First-principles data

When Zr<sub>3</sub>N in P6<sub>3</sub>22 is calculated with r2SCAN meta-GGA, the E<sub>f</sub> is -1.0 eV per atom.
We ran r2SCAN+rVV10 on Sn<sub>4</sub>Sb<sub>3</sub> in R-3m and found that its E<sub>f</sub> is 0.0 eV per atom.
We ran r2SCAN meta-GGA on Li<sub>2</sub>Ti<sub>2</sub>VN<sub>5</sub> in P2<sub>1</sub>/c and found that its E<sub>f</sub> is -1.4 eV per atom.
When FeTiB<sub>2</sub>O<sub>6</sub> in P-1 is calculated with r2SCAN+U, the E<sub>f</sub> is -2.6 eV per atom.